Computed values

diamond cubic Si [Fd-3m], Sb on Si's site next to interstitial O, charge +1, C1 but nearly Cs symmetry, atom: the defect's O, with 2 Si as neighbours by r2SCAN → bond angle Si-O-Si 170 degrees